Task: estimate the r2SCAN+rVV10 result for a surface Rh atom (bonded to 9 Rh, and to C and S of the adsorbate; 0.2 Å above the adsorbate-free surface's top heavy atom) beside reacted thiophene (rearranged) on clean Rh(111) (surface concentration Γ = 1.01 nm⁻²) (remark: other products may be lower).
Answer: smallest bonded Rh–Rh distance 2.66 angstrom, upper end of the Rh–Rh bond-length range 2.88 angstrom, bond length between surface Rh and adsorbate C 2.06 angstrom and bond length between surface Rh and adsorbate S 2.29 angstrom